Calculations on rock-salt titanium carbide in #225 with GGA-PBEsol yield a bulk resistivity at room temperature of 12.5 uOhm cm. Experimentally, it has a resistivity of 50 μΩ cm (293 K, density 4.5 g/cm3).
With r2SCAN+D3(BJ), we obtain for Ca2GaAl in R3m (on the lattice of Ba2GaAl) (remark: doubtful: differences from other cells or methods may come from unequal k-meshes, smearings or other settings) a lowest optical phonon frequency at Γ (imaginary shown as negative) of 73.79 cm^-1.
Calculations on HfTa5C6 in #164 with PET-OMat-S (machine-learned potential) yield a formation energy from the elements of -0.72 eV atom⁻¹.
With DD-RSH-CAM, we obtain for BaWSe4 in I41/amd (-1% biaxial strain in the (001) plane) a theoretical lowest direct bandgap of 2.192 eV.
Calculations on YGaCO in #166 with GGA-PBEsol yield a θD from elastic constants of 572.6 K.
With PET-MAD-S 1.6 (machine-learned potential), we obtain for Y2GaSi2 in #71 a lowest optical phonon frequency at Γ (imaginary shown as negative) of 116.2 cm^-1.
With DFT-LDA, we obtain for ZrPt8 in I4/mmm a density of states within about 0.2 eV of the Fermi energy of 0.937 states/eV per atom.
Calculations on ordered Zr0.5Hf0.5S1.5Te0.5 in #156 with DFT-LDA yield a formation energy from the elements of -1.48 eV atom⁻¹.
With r²SCAN, we obtain for TaGa2Al3 in #115 a density of states within about 0.2 eV of the Fermi energy of 0.438 states/eV per atom.
Calculations on RbTaSI2Cl2 in #5 with r²SCAN yield an electron band mass of 2.18 m_e.
With GGA-PBEsol, we obtain for La2ScSnN in #123 (with the lattice vectors of La2YSnN) a theoretical VBM–CBM gap of 0.00 eV.
Calculations on Al2Rh in #12 with OFR2 yield a density of states within about 0.2 eV of the Fermi energy of 0.444 states/eV per atom.
With LAK, we obtain for RbNCO in #160 a formation energy from the elements of -1.13 eV atom⁻¹.
With DSH, we obtain for CsLi2Cl2I in #11 a theoretical VBM–CBM gap of 7.78 eV.
Calculations on zinc-blende GaAs in F-43m (+1.5% uniaxial strain along [001]) with r2SCANh yield a theoretical VBM–CBM gap of 1.35 eV. When unstrained GaAs (F-43m) is measured, the band gap is 1.42 eV (300 K).
Calculations on AgInSiTe4 in #82 with mBEEF (remark: doubtful) yield an electron band mass of 0.19 m_e.